| Crystal | Theory | Remark | Rate per path of hopping on the terrace (25 °C) [s⁻¹] | Rate per path of hopping on the terrace (100 °C) [s⁻¹] | Rate per path of hopping on the terrace (250 °C) [s⁻¹] | Rate per path of hopping on the terrace (400 °C) [s⁻¹] |
|---|---|---|---|---|---|---|
| adsorbed Mn monomer at a type-B step (triangular microfacet) on Cu(111) | transition-state theory on RPBE with r2SCAN+rVV10's prefactor | the same calculation in r2SCAN+rVV10 missed its lab check on barriers; only a scale, as the barrier is under 3 kT | 6e+11 | 7.3e+11 | 9.1e+11 | 1e+12 |